Calculated properties

formula; space group; case; functional; remark; energy of formation [eV per atom]
PbIn9; C2; -; GGA-PBEsol; -; 0.00
InGaNAs; R3m; -; revPBE; doubtful: it includes the strain energy of another functional's geometry; 0.28
HfGeSn3S5Se5; P3m1; -; PET-OMat-S+D3(BJ) (machine-learned potential); -; -0.60
TaIrS4; P2/m; -; rev-vdW-DF2; doubtful: it includes the strain energy of another functional's geometry; -0.83
In3PAs2; P3m1; -; r²SCAN; -; -0.38
ScRh6C2Se2; Pm; -; LAK; doubtful: it includes the strain energy of another functional's geometry; -0.16
FeAuNi2; Pmma; -; r2SCAN+rVV10; doubtful: it includes the strain energy of another functional's geometry; 0.02
CdCoF4; Cmmm; spins ferromagnetic; GGA-PBEsol; -; -1.86
PdNiGe; P3m1; -; AM05; doubtful: it includes the strain energy of another functional's geometry; -0.30
Na2HCl; R-3m; -; PBEsol+D3(BJ); -; -1.17
Ru8RhNi7As8; Fm-3m; -; GGA-PBE; -; 0.02
WMo; R-3m; -; MS2; doubtful: it includes the strain energy of another functional's geometry; 0.42
double perovskite Ba2ZnMoO6; -; -; r²SCAN; -; -2.59
CoFeC4; R-3m; -; PET-OMat-S (machine-learned potential); -; 1.56
Zn4SiS6; Cc; -; GGA-PBEsol; -; -0.71
CsRbI8; Pc; -; AM05; doubtful: it includes the strain energy of another functional's geometry; -0.77